Simulation summary

Q: What does r²SCAN+rVV10 with HSE06 band edges give for interstitial hydrogen (H<sub>i</sub>) in AgCuAl<sub>2</sub>Te<sub>4</sub> (#121)?
A: The (1+/1-) charge transition level above the VBM is 0.43 eV and the (1+/1-) charge transition level below the CBM is 1.06 eV.